Q: What does r2SCAN give for HfNbCu2Sn4 (space group P4mm)?
A: The heat of formation is -0.10 eV per atom.

Task: estimate the r2SCAN+rVV10 result for RbCaBiCl6 (space group P-31c).
Answer: heat of formation -2.01 eV per atom

Q: What does r2SCAN give for La2CuAl6Si4 (space group R-3m)?
A: The heat of formation is -0.41 eV per atom.

Task: estimate the r2SCAN result for Sr2MgMoO6 (space group C2/m).
Answer: heat of formation -2.90 eV per atom

Task: estimate the r2SCAN+rVV10 result for Ba8Se3S4 (space group C2/m).
Answer: heat of formation -2.23 eV per atom

Task: estimate the r2SCAN+rVV10 result for Sr2SnGeSe4 (space group P2/m).
Answer: heat of formation -1.26 eV per atom

Task: estimate the r2SCAN result for Nb3Fe8Ir (space group R3m).
Answer: heat of formation -0.08 eV per atom

Q: What does r2SCAN give for AgCuAlF6 (space group P-31c)?
A: The heat of formation is -2.55 eV per atom.

Q: What does r2SCAN give for Mg8Ni4B (space group Fd-3m)?
A: The heat of formation is -0.17 eV per atom.

Task: estimate the r2SCAN result for Ni2GaAl (space group Fm-3m).
Answer: heat of formation -0.52 eV per atom

Q: What does r2SCAN+rVV10 give for W2MoTe2Se4 (space group P3m1)?
A: The heat of formation is -0.45 eV per atom.

Task: estimate the r2SCAN result for Na2LaPaS4 (space group P2/m).
Answer: heat of formation -1.89 eV per atom

Q: What does r2SCAN+rVV10 give for LiIBr5 (space group P-1)?
A: The heat of formation is -0.46 eV per atom.

Q: What does r2SCAN give for CaSc4Cu5 (space group P4/mmm)?
A: The heat of formation is -0.21 eV per atom.

Task: estimate the r2SCAN result for Li3Pt2Ge2 (space group R-3m).
Answer: heat of formation -0.67 eV per atom

Task: estimate the r2SCAN result for La8Mg3 (space group C2/m).
Answer: heat of formation -0.06 eV per atom

Q: What does r2SCAN give for BaPd3H6 (space group R3)?
A: The heat of formation is -0.30 eV per atom.

Task: estimate the r2SCAN+U+rVV10 result for KNiBr4 (space group P-1).
Answer: heat of formation -0.89 eV per atom

Task: estimate the r2SCAN+U result for MnSn2SbO8 (space group Cmmm).
Answer: heat of formation -1.88 eV per atom

Task: estimate the r2SCAN result for pyrochlore Lu2Ir2O7.
Answer: heat of formation -2.27 eV per atom

Q: What does r2SCAN+rVV10 give for C4H8Br2N4 (space group P21/c)?
A: The heat of formation is -0.07 eV per atom.

Q: What does r2SCAN+rVV10 give for RbCaRhCl6 (space group P312)?
A: The heat of formation is -1.83 eV per atom.

Q: What does r2SCAN+rVV10 give for K2IrBr4F2 (space group C2/m)?
A: The heat of formation is -1.52 eV per atom.

Q: What does r2SCAN give for Nb2Ru3In (space group P4/mmm)?
A: The heat of formation is -0.30 eV per atom.